First-principles data

Calculations on PtCd3Zn in Cmcm with r²SCAN yield a formation energy of -0.26 eV per atom.